Computed values

Compound; Space group; System; Functional; Remark; Result
gas-phase reaction of IrCl3 with H2O giving the oxidative-addition product IrH(OH)Cl3; -; -; r²SCAN-D4//ωB97X-D3(BJ); "the same calculation in ωB97M-V missed its lab check on transition metals' reaction enthalpies; strong spin-orbit coupling is left out"; ΔH_rxn at 298 K -46.4 kJ/mol
reaction Al(CH3)3* → Al(CH3)2* + CH3* on Al/Ni-terminated NiAl(110) precovered with 3.0 Me-amd per nm²; -; 1.64 nm² cell, Me-amd: N,N'-dimethylacetamidinate; rev-vdW-DF2; the saddle has no imaginary mode on a rigid slab; "aluminum-carbon distance in the activated complex (bond being broken) 2.59 Å; Bader charge on the adsorbate in the transition state (net) 0.09 e; ZPVE correction to the forward barrier height 0.07 eV"
hydroxylated α-cristobalite SiO2(101) (single silanols, 4.9 OH/nm²); -; "N atom (in a molecule with no bond to the surface; bonded to 2 H and C; accepting an H bond from O) of intact adsorbed ethylenediamine, areal coverage of 0.61 per square nanometer"; HSE06 ΔSCF on r²SCAN+rVV10 geometries; not checked against measurements; core-level N 1s binding-energy shift (relative to N bonded to 2 H and C in gaseous ethylenediamine, a mean over 2 such atoms) 1.13 eV
amorphous ternary oxide containing gallium and zinc in a mole ratio of 1 to 2; -; O atom (bonded to 2 Ga and 1 Zn at 1.83 to 1.91 Å), melt-quench model no. 5, without defects; r²SCAN; "such values missed their lab check; a learned potential made the glass"; "¹⁷O QCC (C_Q) 5.83 MHz; EFG asymmetry parameter η 0.35"
metal-insulator-metal stack (monoclinic HfO2(001), Ti3AlC(001) electrodes); -; "Ti atom (bonded to 1 H at 2.03 Å, 2 C at 2.10 to 2.11 Å and 2 Al at 2.80 to 2.96 Å; bonded to the added H; 4.1 Å into the electrode from the electrode's other outer plane) at interstitial H (4.1 Å into the electrode from the electrode's outer plane) in a stack"; LAK ΔSCF on r²SCAN geometries; "atoms' shifts narrowly missed their lab check; one small model of the interface; the stack's own moments are left out"; "Ti 2p3/2 XPS peak position in binding energy (EF = 0, calibrated to one measured peak) 454.14 eV; Ti 2p core-level shift relative to the mean binding energy inside the defect-free electrode 0.03 eV"
metathesis reaction SiBr2(CH3)2 + Al(CH3)3 → SiBr(CH3)3 + Al(CH3)2Br in the gas phase; -; -; r²SCAN-D4//ωB97X-D3(BJ); not checked against measurements; 298 K activation enthalpy for the singlet channel measured from the separated-reactant asymptote 80.1 kJ/mol
HfS2 monolayer on a polar CuInP2Se6 monolayer; -; √3×√3-on-1×1 heterostructure, rotation angle θ = 30°, misfit strain in the polar layer, which is polarized away from the HfS2 on its Cu-free side; rev-vdW-DF2; not checked against measurements; vacuum-to-vacuum electrostatic potential step (top minus bottom) -0.434 V
zirconium monocarbide; Fm-3m; O bound to the C vacancy, nearest neighbors of O: 6 Zr; r²SCAN; -; "Bader charge on O -1.46 e; volume of the O atom's Bader basin 12.3 Å3"
tin in place of an molybdenum atom in amorphous MoN; -; site-averaged; RPBE on r²SCAN geometries; "not checked against measurements; a learned potential made the glass"; E_f of the substitutional defect relative to bulk Sn and bulk Mo 2.74 eV
Ir(111) (clean surface); -; ordered monolayer of the carboxylic acid C8H8O2 (R-COOH → RCOO* + ½ H2, R = benzyl), 4.49 × 10¹⁴ molecules/cm², 2 per cell; BEEF-vdW on rev-vdW-DF2 geometries; "this kind of calculation missed its lab check; such changes were mostly too negative"; overlayer-induced change in work function ΔW -1.76 eV
a-La2O3; -; reaction La-O + HCl → La-Cl + H-O of one molecule with one La-O bond, one scissile bond of 2.33 Å selected for a low-lying transition state, with 5 O around the target La and 3 La around the leaving O, whose other bonds are at 104° and 141° to it; rev-vdW-DF2 on r²SCAN+rVV10 geometries; "the same calculation in r2SCAN+rVV10 missed its lab check on reaction energies; a learned potential made the glass; other bonds change too; the search is unsure in glasses with a metal; the molecule falls apart with no barrier; the attacked bond doesn't fully break"; reaction energy relative to the gas-phase molecule and the pristine glass (negative = exothermic) -2.57 eV
amorphous HfO2 on an amorphous InGaZnO4 substrate; -; "O atom (bonded to 2 Zn at 1.90 Å and 1 In at 2.01 Å; 2.5 Å from the defect's centre; 0.3 Å into the amorphous InGaZnO4 from the interface) at an O vacancy (charge 0; 2.4 Å into the amorphous InGaZnO4 from the interface) in a stack"; PBEsol ΔSCF on HSE06 geometries; "atoms' shifts narrowly missed their lab check; one small model of the interface; includes a wider rearrangement of the stack; atoms move off their sites"; "defect-induced shift in the O 1s binding energy of the same atom 0.27 eV; initial-state contribution to the O 1s core-level shift relative to the same atom without the defect 0.42 eV; O 1s chemical shift due to final-state effects, relative to the same atom in the defect-free system -0.15 eV"
amorphous Hf0.5Zr0.5O2 on an amorphous SiO2 substrate; -; "Hf atom (bonded to 6 O at 1.97 to 2.51 Å; 2.6 Å from the defect's centre; 0.7 Å into the amorphous Hf0.5Zr0.5O2 from the interface) at an O vacancy (charge +2; 2.7 Å into the amorphous Hf0.5Zr0.5O2 from the interface) in a stack"; PBEsol ΔSCF on HSE06 geometries; "atoms' shifts narrowly missed their lab check; one small model of the interface; includes a wider rearrangement of the stack; atoms move off their sites; the frozen core made Hf's shifts 21% too large in test molecules"; "defect-induced shift in the Hf 4f binding energy of the same atom 0.90 eV; initial-state contribution to the Hf 4f core-level shift relative to the same atom without the defect 0.95 eV; Hf 4f chemical shift due to final-state effects, relative to the same atom in the defect-free system -0.05 eV"
a free-standing (101) film of 6 cation layers cut from tetragonal (P42/nmc) Hf0.5Zr0.5O2; -; indexed on a 3.6 × 3.6 × 5.2 Å cell, Hf and Zr in alternate planes, 1×2 cell, bare, doped with 2 La for Hf and 1 O vacancy per 90 Å² cell, dopants in the middle layers; r²SCAN+rVV10; "not checked against measurements; the doped film is only metastable; its sign can depend on which middle layer the dopants took"; dopant-induced change in the vacuum energy difference across the slab (surface with higher E_vac before doping minus the opposite surface) 0.00 eV
periclase (magnesia); -; substitutional vanadium impurity at the magnesium site, net spin moment: 0 μB for charge +3, 1 μB for charge +2; HSE; such energies were too low in their lab check; "vertical luminescence energy for conduction-band electron capture, initial defect charge +3 4.96 eV; E_abs for hole photoemission to the valence band from q = +3 (vertical) 1.58 eV"
gaseous AlF3(CO); -; name: carbonyltrifluoroaluminium; binary-encounter-Bethe (BEB) theory on G0W0 levels//ωB97X-D3(BJ); not checked against measurements; "Maxwellian EII rate coefficient at kT_e = 2 eV 2e-17 m³/s; Maxwellian EII rate coefficient at kT_e = 3 eV 3.6e-16 m³/s; Maxwellian EII rate coefficient at kT_e = 5 eV 4.3e-15 m³/s; Maxwellian EII rate coefficient at kT_e = 10 eV 3.5e-14 m³/s"
bare monoclinic-phase HfO2 (-111) substrate; -; Si atom (bonded to 4 F, and to O of the surface) of intact adsorbed SiF4, areal coverage of 0.76 per square nanometer; r²SCAN+rVV10; at best metastable, as a reacted form is lower; "smallest bonded Si–F distance 1.58 Å; d_max(Si–F) 1.80 Å; adsorbate–surface Si–O bond length 1.64 Å; perpendicular height above the outermost heavy atom of the adsorbate-free substrate 1.3 Å"
reaction MoHCp(CO)3* + O* → MoH(CO)3* + cyclo[CH(O)CHCHCHCH]* on Mo(110) precovered with 11.4 O per nm²; -; 1.75 nm² surface supercell; r²SCAN+rVV10//rev-vdW-DF2; "the same calculation in rev-vdW-DF2 missed its lab check on clean surfaces' barriers; a bond is so stretched that an adsorbate may be little more than its pieces; it may split as it lands; the layer rearranges into a lower form than its reference; the layer has a lower arrangement that the search missed; the barrier may be far too high, as the path may not begin at the reactant's lowest pose; only an estimate, as no saddle converged"; Ea relative to separately adsorbed reactants 3.90 eV
bixbyite indium sesquioxide; Ia-3; Na_In, 6-fold O-coordinated In site, mean distance 2.18 Å, total magnetic moment 1 μB for q = -1 and 0 μB for q = -2; HSE; one charge is never the lowest (negative U); "configuration coordinate displacement ΔQ for the -1/-2 transition 3.03 amu^½ Å; peak atomic displacement for the -1/-2 charge-state pair 0.17 Å"
polar Pca2₁ phase of ZrO2 with 6.25 cat.% Na and compensating vacancies on 4.69% of O sites; -; zero pressure, one Zr30Na2O61 SQS; r²SCAN; not checked against measurements; "Hill-averaged bulk modulus 186 GPa; shear modulus (Voigt–Reuss–Hill average) 86 GPa"
Si dangling bond with three Si back-bonds in the near-interface region of Si(001) covered by HfO2; -; 0.7 Å into the Si from interface 2, the lower (001) face of Si against HfO2, total charge 0, reaction: Si-H + H2O → Si-OH + H2; RPBE + transition-state theory with a kT/h prefactor; "one path at one site in one model; an end point may not be fully relaxed; more than one step, with one saddle converged; not checked against measurements"; "log10(k_forward [s⁻¹]), ZPE included, at 125 °C 5.8; log10(k_forward [s⁻¹]), ZPE included, at 400 °C 9.0"
zinc blende gallium antimonide; F-43m; V_Sb, net spin moment: 1 μB for charge 0, 0 μB for charge -1; HISS; "one charge is never the lowest (negative U); the same atoms are lower as another defect; one vibration describes it poorly; from an extrapolated curve; such barriers missed their lab check, and real ones can be far lower"; "nonradiative electron capture barrier in the Marcus approximation, charge state 0 before capture 0.00 eV; classical barrier for hole capture at charge state -1 (configuration-coordinate diagram) 0.00 eV; Eb (Marcus), hole capture, q = -1 0.00 eV"
inward N diffusion at Pt(111); -; N coverage 10.6 nm⁻² (5 per cell), least strongly bound atom, lowest-energy subsurface site at depth ≤ 2.15 Å → lowest-energy site at depth 2.15–4.3 Å, others stay on the surface; RPBE on rescaled rev-vdW-DF2 geometries; not checked against measurements; ZPE-uncorrected overall barrier 1.11 eV
Al2O3 (amorphous) contacted on both sides by TaN(001); -; "Ta atom (bonded to 6 N at 2.15 to 2.29 Å; 2.0 Å into the electrode from the electrode's outer plane) in a stack"; PBEsol ΔSCF on r²SCAN geometries; "atoms' shifts narrowly missed their lab check; one small model of the interface; the stack has a lower, rebuilt form"; "Ta 4f binding-energy shift from gaseous TaF5 (Fermi-level reference for the solid, vacuum-level reference for the gas) -11.66 eV; ΔEB(Ta 4f) relative to the mean line inside the electrode -0.32 eV; Ta 4f core-level shift in the initial-state approximation, referenced to the mean line inside the electrode -0.48 eV; final-state relaxation contribution to the Ta 4f binding-energy shift with respect to the average line inside the electrode 0.16 eV"
gaseous NbF5(NCMe)⁻; -; doublet, in loosely held pieces, anion of: (acetonitrile)pentafluoroniobium; ωB97X-D3(BJ); -; "charge on the Nb atom from Hirshfeld population analysis (HPA) 0.82 e; minimum Hirshfeld charge on a single F atom -0.39 e; highest Hirshfeld charge on any F atom -0.31 e; Hirshfeld spin population on the Nb atom 0.83; lowest Hirshfeld spin population on a single F atom 0.00; maximum Hirshfeld spin population ρs(F) 0.06"
reaction Ru(cymene)(tmm)* → Ru(cyclo[C(CH(CH3)2)CHCHC(CH2)CHCH])(tmm)* + H* on Ru(0001) precovered with 7.5 O per nm²; -; 1.59 nm² cell, cymene: p-cymene, tmm: trimethylenemethane; optB88-vdW//rev-vdW-DF2; "the same calculation in rev-vdW-DF2 missed its lab check on clean surfaces' barriers; the barrier may be too high, as the path starts above the reactants' lowest state"; "activation energy from the adsorbed reactant 0.92 eV; transition-state destabilisation relative to the clean surface, both energies referenced to the gas (positive = less stable) 0.51 eV"
H-terminated Si(110) except at the reaction site; -; reaction SiHCl3(g) → SiCl3* + H* (dissociative adsorption) at two top atoms that face each other across a trough (bare Si and bare Si), surface cell area 1.25 nm²; r²SCAN+rVV10; -; "ZPE contribution to the surface reaction barrier Ea, referenced to the adsorbed reactant -0.08 eV; zero-point energy correction to the transition-state energy relative to the separated reactants -0.08 eV; zero-point vibrational contribution to ΔE_ads in the pre-reaction state 0.00 eV; ZPE correction to the reaction energy, separated reactants → product 0.02 eV"
amorphous ternary oxide containing indium and zinc in a mole ratio of 1 to 5; -; "Zn atom (bonded to 4 O; 3.25 Å from the defect) at an O vacancy with one H 2.6 Å away (charge +1; as H on metal; the missing O was bonded to 1 In and 3 Zn; the metals nearest to the vacant site are Zn at 2.4 Å, Zn at 2.6 Å, Zn at 2.7 Å, In at 2.9 Å and Zn at 3.1 Å)"; r²SCAN; "such values missed their lab check; a learned potential made the glass; includes a lasting rearrangement of the glass"; "C_Q(⁶⁷Zn) 26.1 MHz; EFG asymmetry parameter η 0.51"
amorphous ternary oxide containing indium and zinc in a mole ratio of 1 to 2; -; "O atom (bonded to 1 In and 3 Zn; 3.99 Å from the defect) at interstitial H (charge -1; as H on metal; nearest metals Zn at 1.6 Å, In at 1.9 Å, Zn at 2.1 Å, Zn at 2.6 Å and Zn at 3.2 Å)"; LAK on r²SCAN geometries; "such values missed their lab check; a learned potential made the glass; usually not the lowest form at this charge"; ¹⁷O QCC (C_Q) -1.98 MHz
protolysis reaction ReCl5(g) + HN(CH3)2(g) → Re(N(CH3)2)Cl4(g) + HCl(g); -; -; ωB97X-D3(BJ); -; "Re-N distance (new bond, first product) 1.83 Å; BO_Mayer(Re–N) of the new bond in product 1 1.44; partial atomic charge (Hirshfeld) on Re in product 1 0.49 e; new H–Cl bond length in the second product 1.28 Å; BO_Mayer(H–Cl) of the new bond in product 2 0.99"
InGaAs2; -; recoiling In atom, CuAu-ordered zinc blende structure, bonded to 4 As, 144-atom cell at 0 K, kicked about 3° off [100], 56° from pointing at a bonded neighbour, on a line that passes 1.9 Å from the As atom 4.5 Å ahead; r²SCAN molecular dynamics; -; "maximum excursion d_max of the primary knock-on atom (PKA) following a recoil of 6.91 eV 2.77 Å; maximum excursion d_max of the primary knock-on atom (PKA) following a recoil of 8.29 eV 3.14 Å; maximum excursion d_max of the primary knock-on atom (PKA) following a recoil of 9.95 eV 3.44 Å; maximum excursion d_max of the primary knock-on atom (PKA) following a recoil of 11.9 eV 3.69 Å; maximum excursion d_max of the primary knock-on atom (PKA) following a recoil of 14.3 eV 3.90 Å; maximum excursion d_max of the primary knock-on atom (PKA) following a recoil of 17.2 eV 4.08 Å"
amorphous InGaZnO4 (cooled at 3 K/ps); -; "Ga atom (with a share of the trapped electrons; neighbours O at 1.91, 1.93 and 1.97 Å; nearest metal Zn at 2.42 Å; 3.77 Å from the defect) at interstitial H (charge -1; as a hydroxyl; nearest metals Zn at 2.5 Å, In at 2.6 Å, In at 2.7 Å, In at 2.7 Å and In at 2.7 Å)"; LAK on r²SCAN geometries; "such values missed their lab check; a learned potential made the glass; metals trap two of the electrons, and in HSE06 such forms are almost never as stable as charge +1; includes a lasting rearrangement of the glass"; "nuclear quadrupole coupling constant C_Q of ⁷¹Ga -25.3 MHz; EFG asymmetry parameter η 0.62"